DFT results

Pd5TlP [P4/mmm], r2SCAN-optimized geometry | r2SCAN + Boltzmann transport with a constant mean free path (remark: this method missed its lab check; the mean Hall coefficient's sign depends on the scattering that is assumed; the bands' parts of the mean Hall coefficient nearly cancel, so unequal scattering could change even its sign) | ordinary Hall coefficient for B ∥ a and ω_cτ ≪ 1 at 295 K (R_H < 0 for electrons) -3.64 ×10⁻¹⁰ m³/C | normal Hall coefficient at 295 K in a weak magnetic field parallel to c (negative for n-type conduction) 6.03 ×10⁻¹⁰ m³/C | low-field ordinary Hall constant at 295 K, averaged over field directions (positive if hole-like) -0.417 ×10⁻¹⁰ m³/C
Ca2Pt2Ge [C2/c], r2SCAN-optimized geometry with lattice parameters b < c < a | r2SCAN with spin–orbit coupling + Boltzmann transport with a constant relaxation time (remark: the same calculation in r2SCAN missed its lab check on Hall coefficients for a constant mean free path; the mean Hall coefficient's sign depends on the scattering that is assumed; so anisotropic that a polycrystal's value can lie far from the mean) | low-field ordinary Hall constant at 295 K, averaged over field directions (positive if hole-like) 1.31 ×10⁻¹⁰ m³/C
B2 CuZn | r2SCAN + Boltzmann transport with electron-phonon scattering (remark: this method missed its lab check on Hall coefficients for a constant mean free path; may not be converged) | ordinary Hall coefficient R_0 in the weak-field limit at 295 K (negative for electron-like carriers) 0.091 ×10⁻¹⁰ m³/C | lattice-scattering-limited Hall mobility at 295 K 2.3 cm² V⁻¹ s⁻¹
Ca5Au3 [I4/mcm], r2SCAN-optimized geometry | LAK + Boltzmann transport with a constant mean free path (remark: the same calculation in r2SCAN missed its lab check; a component's sign depends on the scattering that is assumed) | ordinary Hall coefficient for B ∥ a and ω_cτ ≪ 1 at 295 K (R_H < 0 for electrons) -8.58 ×10⁻¹⁰ m³/C | normal Hall coefficient at 295 K in a weak magnetic field parallel to c (negative for n-type conduction) 0.716 ×10⁻¹⁰ m³/C | low-field ordinary Hall constant at 295 K, averaged over field directions (positive if hole-like) -5.48 ×10⁻¹⁰ m³/C
LaZnSn [P63/mmc], r2SCAN-optimized geometry | LAK + Boltzmann transport with a constant mean free path (remark: the same calculation in r2SCAN missed its lab check; the mean Hall coefficient's sign depends on the scattering that is assumed) | ordinary Hall coefficient for B ∥ a and ω_cτ ≪ 1 at 295 K (R_H < 0 for electrons) -26.4 ×10⁻¹⁰ m³/C | normal Hall coefficient at 295 K in a weak magnetic field parallel to c (negative for n-type conduction) -5.86 ×10⁻¹⁰ m³/C | low-field ordinary Hall constant at 295 K, averaged over field directions (positive if hole-like) -19.5 ×10⁻¹⁰ m³/C
MgCu2-type ZrW2, r2SCAN-optimized geometry | PBEsol + Boltzmann transport with a constant mean free path (remark: the same calculation in r2SCAN missed its lab check; the mean Hall coefficient's sign depends on the scattering that is assumed) | ordinary Hall coefficient R_0 in the weak-field limit at 295 K (negative for electron-like carriers) -0.838 ×10⁻¹⁰ m³/C
AuAl [P21/m], axes b < a < c | r2SCAN + Boltzmann transport with electron-phonon scattering (remark: this method missed its lab check on Hall coefficients for a constant mean free path; so anisotropic that a polycrystal's value can lie far from the mean) | low-field ordinary Hall constant at 295 K, averaged over field directions (positive if hole-like) 0.124 ×10⁻¹⁰ m³/C
NbPtGe [Pnma], r²SCAN meta-GGA geometry, axes labelled c, a, b from longest to shortest | LAK + Boltzmann transport with a constant mean free path (remark: the same calculation in r2SCAN missed its lab check) | ordinary Hall coefficient for B ∥ a and ω_cτ ≪ 1 at 295 K (R_H < 0 for electrons) -1.84 ×10⁻¹⁰ m³/C | 295 K ordinary Hall coeff. (low field, B along b, − for electrons, + for holes) -7.35 ×10⁻¹⁰ m³/C | normal Hall coefficient at 295 K in a weak magnetic field parallel to c (negative for n-type conduction) -2.75 ×10⁻¹⁰ m³/C | low-field ordinary Hall constant at 295 K, averaged over field directions (positive if hole-like) -3.98 ×10⁻¹⁰ m³/C
fcc Ca, r2SCAN-optimized geometry | r2SCAN + Boltzmann transport with a constant relaxation time (remark: this method missed its lab check on Hall coefficients for a constant mean free path) | ordinary Hall coefficient R_0 in the weak-field limit at 295 K (negative for electron-like carriers) -3.40 ×10⁻¹⁰ m³/C
CaCu4In [F-43m], r2SCAN-optimized geometry | r2SCAN with spin–orbit coupling + Boltzmann transport with a constant mean free path (remark: the same calculation in r2SCAN missed its lab check; the mean Hall coefficient's sign depends on the scattering that is assumed) | ordinary Hall coefficient R_0 in the weak-field limit at 295 K (negative for electron-like carriers) -0.039 ×10⁻¹⁰ m³/C
Zr2SnC MAX phase [P63/mmc], r2SCAN-optimized geometry | r2SCAN with spin–orbit coupling + Boltzmann transport with a constant mean free path (remark: the same calculation in r2SCAN missed its lab check; a component's sign depends on the scattering that is assumed) | ordinary Hall coefficient for B ∥ a and ω_cτ ≪ 1 at 295 K (R_H < 0 for electrons) -2.29 ×10⁻¹⁰ m³/C | normal Hall coefficient at 295 K in a weak magnetic field parallel to c (negative for n-type conduction) -1.50 ×10⁻¹⁰ m³/C | low-field ordinary Hall constant at 295 K, averaged over field directions (positive if hole-like) -2.03 ×10⁻¹⁰ m³/C
Rb2Zn5Sb4 [Cmcm], r2SCAN structure, axes b < a < c | r2SCAN with spin–orbit coupling + Boltzmann transport with a constant relaxation time (remark: the same calculation in r2SCAN missed its lab check on Hall coefficients for a constant mean free path; without dispersion, so weakly bound layers or chains may lie too far apart; its Fermi surface is small, so slight doping could change this greatly; it has a gap, or nearly one, in some functional, so may be no metal; a component's sign depends on the scattering that is assumed; so anisotropic that a polycrystal's value can lie far from the mean) | ordinary Hall coefficient for B ∥ a and ω_cτ ≪ 1 at 295 K (R_H < 0 for electrons) -577 ×10⁻¹⁰ m³/C | 295 K ordinary Hall coeff. (low field, B along b, − for electrons, + for holes) -631 ×10⁻¹⁰ m³/C | normal Hall coefficient at 295 K in a weak magnetic field parallel to c (negative for n-type conduction) -427 ×10⁻¹⁰ m³/C | low-field ordinary Hall constant at 295 K, averaged over field directions (positive if hole-like) -545 ×10⁻¹⁰ m³/C
CaCu4Al8 [I4/mmm], r2SCAN structure | PBEsol + Boltzmann transport with a constant relaxation time (remark: the same calculation in r2SCAN missed its lab check on Hall coefficients for a constant mean free path) | ordinary Hall coefficient for B ∥ a and ω_cτ ≪ 1 at 295 K (R_H < 0 for electrons) 6.12 ×10⁻¹⁰ m³/C | normal Hall coefficient at 295 K in a weak magnetic field parallel to c (negative for n-type conduction) 1.32 ×10⁻¹⁰ m³/C | low-field ordinary Hall constant at 295 K, averaged over field directions (positive if hole-like) 4.52 ×10⁻¹⁰ m³/C
C15 TiCr2 | r2SCAN + Boltzmann transport with electron-phonon scattering (remark: this method missed its lab check on Hall coefficients for a constant mean free path) | ordinary Hall coefficient R_0 in the weak-field limit at 295 K (negative for electron-like carriers) 1.10 ×10⁻¹⁰ m³/C | lattice-scattering-limited Hall mobility at 295 K 7.9 cm² V⁻¹ s⁻¹
La5Ni2Al3 [Cmcm], r2SCAN-optimized geometry with lattice parameters b < c < a | r2SCAN + Boltzmann transport with a constant relaxation time (remark: this method missed its lab check on Hall coefficients for a constant mean free path; the mean Hall coefficient's sign depends on the scattering that is assumed) | ordinary Hall coefficient for B ∥ a and ω_cτ ≪ 1 at 295 K (R_H < 0 for electrons) 1.43 ×10⁻¹⁰ m³/C | 295 K ordinary Hall coeff. (low field, B along b, − for electrons, + for holes) -4.19 ×10⁻¹⁰ m³/C | normal Hall coefficient at 295 K in a weak magnetic field parallel to c (negative for n-type conduction) 0.721 ×10⁻¹⁰ m³/C | low-field ordinary Hall constant at 295 K, averaged over field directions (positive if hole-like) -0.681 ×10⁻¹⁰ m³/C
LaPd2As2 [I4/mmm], r2SCAN-optimized geometry | PBEsol + Boltzmann transport with a constant mean free path (remark: the same calculation in r2SCAN missed its lab check) | ordinary Hall coefficient for B ∥ a and ω_cτ ≪ 1 at 295 K (R_H < 0 for electrons) 3.92 ×10⁻¹⁰ m³/C | normal Hall coefficient at 295 K in a weak magnetic field parallel to c (negative for n-type conduction) 2.63 ×10⁻¹⁰ m³/C | low-field ordinary Hall constant at 295 K, averaged over field directions (positive if hole-like) 3.49 ×10⁻¹⁰ m³/C